{"formula": "AgPt2Si", "sg": "C2/m", "xc": "DFT (PBEsol)", "mean distance from the Ag site to its 2 nearest neighbours [Å]": 2.623}
{"formula": "AgAs2AuCs4", "sg": "C2/m", "xc": "DFT (r2SCAN)", "mean distance from the Ag site to its 2 nearest neighbours [Å]": 2.536}